Calculated properties

Crystal; Case; Functional; Result
[Sn(C₂H₆O₇P₂)(OH)₂(H₂O)₂](aq); "octahedral, singlet, ligand bound by 2 phosphoryl O, protonated at alcohol O and phosphoryl O ×2; ligand, in any protonation state: 1-hydroxyethane-1,1-diphosphonate"; B3LYP-D4/C-PCM with 12 explicit outer waters; "mean coordination bond length ⟨Sn–O(phosphoryl)⟩ 2.096 Å; mean bond length ⟨Sn–OH⟩ 2.040 Å; average Sn–OH₂ bond length 2.131 Å; number of hydrogen bonds donated to outer-sphere water molecules 5; number of hydrogen bonds donated to the solute by outer-shell water molecules 7"
[Sn(HPO₄)(OH)₂]²⁻(aq); "trigonal pyramidal, singlet, ligand bound by 1 phosphoryl O, protonated at phosphoryl O; ligand, in any protonation state: phosphate"; B3LYP-D4/C-PCM with 12 explicit outer waters; "mean coordination bond length ⟨Sn–O(phosphoryl)⟩ 2.209 Å; mean bond length ⟨Sn–OH⟩ 2.146 Å; number of hydrogen bonds donated to outer-sphere water molecules 0.00; number of hydrogen bonds donated to the solute by outer-shell water molecules 10"
aqueous [Sn(HPO4)(H2O)3]; "seesaw, singlet, ligand bound by 1 phosphoryl O, protonated at phosphoryl O; ligand, in any protonation state: phosphate"; B3LYP-D4/C-PCM with 12 explicit outer waters; "mean coordination bond length ⟨Sn–O(phosphoryl)⟩ 2.153 Å; average Sn–OH₂ bond length 2.463 Å; number of hydrogen bonds donated to outer-sphere water molecules 5; number of hydrogen bonds donated to the solute by outer-shell water molecules 6"